- the reaction SiH2I* → SiH2* + I* on Si-terminated CoSi2(111): harmonic transition-state theory on optB88-vdW//rev-vdW-DF2 (remark: the same calculation in rev-vdW-DF2 missed its lab check on barriers) log10 of the forward rate constant in s⁻¹ (200 °C) 11.5, log10 of the forward rate constant in s⁻¹ (300 °C) 11.6, log10 of the forward rate constant in s⁻¹ (400 °C) 11.7, log10 of the backward rate constant in s⁻¹ (300 °C, per site at unit coverages) 8.7
- CCCHO* + O* → CCCO* + OH* on Ru(10-15): harmonic transition-state theory on optB88-vdW//rev-vdW-DF2 (remark: the same calculation in rev-vdW-DF2 missed its lab check on barriers) log10 of the forward rate constant in s⁻¹ (200 °C, per site at unit coverages) -3.6, log10 of the forward rate constant in s⁻¹ (300 °C, per site at unit coverages) -0.6, log10 of the forward rate constant in s⁻¹ (400 °C, per site at unit coverages) 1.5, log10 of the backward rate constant in s⁻¹ (300 °C, per site at unit coverages) 0.6
- CH3CNCH_ad → CH3CNC_ad + H_ad on δ-Ni2Si (100) (Ni-terminated, axes b < a < c): harmonic transition-state theory on r2SCAN+rVV10//rev-vdW-DF2 (remark: the same calculation in rev-vdW-DF2 missed its lab check on barriers) log10 of the forward rate constant in s⁻¹ (200 °C) 7.7, log10 of the forward rate constant in s⁻¹ (300 °C) 8.6, log10 of the forward rate constant in s⁻¹ (400 °C) 9.2, log10 of the backward rate constant in s⁻¹ (300 °C, per site at unit coverages) 8.2
- dissociation of adsorbed CH3C(CH2)O into adsorbed CH3CCH2 and O on Mo(110): harmonic transition-state theory on rev-vdW-DF2 (remark: this method missed its lab check on barriers) log10 of the forward rate constant in s⁻¹ (200 °C) 7.1, log10 of the forward rate constant in s⁻¹ (300 °C) 8.2, log10 of the forward rate constant in s⁻¹ (400 °C) 9.0, log10 of the backward rate constant in s⁻¹ (300 °C, per site at unit coverages) -6.0
- the reaction AlCl3* → AlCl2* + Cl* on Cu(111): harmonic transition-state theory on optB88-vdW//rev-vdW-DF2 (remark: the same calculation in rev-vdW-DF2 missed its lab check on barriers) log10 of the forward rate constant in s⁻¹ (200 °C) 10.0, log10 of the forward rate constant in s⁻¹ (300 °C) 10.5, log10 of the forward rate constant in s⁻¹ (400 °C) 10.8, log10 of the backward rate constant in s⁻¹ (300 °C, per site at unit coverages) 11.9, log10 of the reaction probability per collision from the gas (300 °C) 0.0
- elementary step SiClN(C(CH3)(NCH3))(CH3)* → SiN(C(CH3)(NCH3))(CH3)* + Cl* on CoSi(100) with mixed Co/Si termination: harmonic transition-state theory on RPBE//rev-vdW-DF2 log10 of the forward rate constant in s⁻¹ (200 °C) 9.2, log10 of the forward rate constant in s⁻¹ (300 °C) 9.9, log10 of the forward rate constant in s⁻¹ (400 °C) 10.4, log10 of the backward rate constant in s⁻¹ (300 °C, per site at unit coverages) 13.1
- the reaction NiCp(NO)* → Ni(Cp)* + NO* on Ni/Si-terminated NiSi(111): harmonic transition-state theory on optB88-vdW//rev-vdW-DF2 (remark: the same calculation in rev-vdW-DF2 missed its lab check on barriers) log10 of the forward rate constant in s⁻¹ (200 °C) 9.8, log10 of the forward rate constant in s⁻¹ (300 °C) 10.3, log10 of the forward rate constant in s⁻¹ (400 °C) 10.7, log10 of the backward rate constant in s⁻¹ (300 °C, per site at unit coverages) 2.3, log10 of the reaction probability per collision from the gas (300 °C) 0.0
- the reaction H2O* + Cl* → HCl* + OH* on Si-terminated C54-TiSi2(111): harmonic transition-state theory on RPBE//rev-vdW-DF2 log10 of the forward rate constant in s⁻¹ (200 °C, per site at unit coverages) 10.3, log10 of the forward rate constant in s⁻¹ (300 °C, per site at unit coverages) 10.5, log10 of the forward rate constant in s⁻¹ (400 °C, per site at unit coverages) 10.7, log10 of the backward rate constant in s⁻¹ (300 °C, per site at unit coverages) 11.1